Computed values

r2SCAN run on PdTh2Zn16(0001) (R3m), another termination finished: surface energy = 1.24 J/m2
r2SCAN run on Ca3Ge3Tl2(012) (Pnma) finished: surface energy = 0.68 J/m2
r²SCAN+rVV10 run on AgCrSe2 (R3m) finished: density = 6.33 g/cm³, energy above competing phases = 1 meV/atom, cohesive energy = 3.65 eV/atom
BEEF-vdW, on RPBE's structures run on Co6Fe5Ge(001) (Immm) finished: adsorption energy of O by BEEF-vdW = -0.66 eV
r²SCANh run on Ca3N3V (Cmcm) finished: calculated band gap = 1.80 eV
r2SCAN run on InScSn(010) (Cmcm) (remark: on the ScSn side of (010), with the saddle 0.62 eV below the gas) finished: barrier to splitting gaseous CO2 in r2SCAN = 0.00 eV
r2SCAN run on O5Pb2W (C2/m) finished: shear modulus = 16 GPa, Young's modulus = 42 GPa
r2SCAN run on Al2NNb3 (P4132) finished: volume = 14.5 Å³/atom
r²SCAN+rVV10 run on ordered Mg0.25Cd0.75S(010) (Pmn21) finished: ionization potential = 6.45 eV
r2SCAN run on MgN2Ti(10-14) (R-3m) finished: surface energy = 1.21 J/m2
r²SCAN+rVV10 run on Co5Fe (P-3m1) finished: formation energy = -0.06 eV/atom
r2SCAN run on Sc7TaW12O48 (P1) finished: shear modulus = 23 GPa, Young's modulus = 58 GPa
r²SCAN+rVV10 run on Br5CPr3 (P-1) finished: volume = 30.9 Å³/atom
r²SCAN+U, scaled to measurement run on Br8Ca3In2 (R-3m) finished: energy of Mn²⁺'s emission from r2SCAN+U = 2.01 eV
r²SCAN+rVV10 run on AgCdCuSiTe4 (I-4) finished: volume = 29.2 Å³/atom
r2SCAN run on double perovskite AlCa2NbO6 finished: electronic permittivity by r2SCAN = 4.24
r²SCANh run on Ag2BGaS4 (I-4) finished: calculated least direct gap = 2.95 eV, calculated band gap with spin-orbit coupling = 2.80 eV, density = 4.70 g/cm³, energy above competing phases = 22 meV/atom
r²SCAN+U run on La2NiO4(100) (Cmce) finished: ionization potential = 5.16 eV
RPBE run on L11 CuNi(01-12) (remark: on (01−12), N next to Ni, H to Cu and Ni) finished: energy of NH3's fragments side by side in RPBE = -0.32 eV
r²SCAN+rVV10, against HSE06's band edges run on ordered Mg0.75Hg0.25Te (P-43m), phosphorus-for-tellurium substitution finished: defect's donor level, below the conduction-band bottom = 1.63 eV, defect's acceptor level, above the valence-band top = 0.45 eV, defect's deepest level, from the nearer band edge = 0.45 eV, peak of the defect's emission = 1.20 eV, defect's classical barrier to capture = 1.10 eV
TASK run on monoclinic LiO3V (C2/c) finished: calculated excess of the least direct gap over the band gap in TASK = 0.10 eV
r2SCAN run on LaMn2Si2(105) (I4/mmm) finished: work function = 3.46 eV
r2SCAN run on Co4Pd3(001) (I4/mmm) finished: surface energy = 1.61 J/m2
RPBE run on Cu4Ge4Y3(121) (Immm) (remark: on (121), C next to Ge, O to Y) finished: barrier to splitting adsorbed CO2 in RPBE = 1.10 eV, barrier to splitting gaseous CO2 in RPBE = 0.206 eV, energy of CO2's fragments side by side in RPBE = 0.17 eV, transition-state energy for splitting CO2 in RPBE = 0.21 eV